We ran HSEsol on Ag2TeO3 in P21/c and found that its computed electronic band gap is 3.14 eV.

When a (100)-oriented surface of Sc2Zr3Ge4 in P2_1/c, #14 is calculated with the study of adsorption in BEEF-vdW (on RPBE's structures), the standard deviation σ_BEEF of the binding energy of adsorbed CO is 0.20 eV.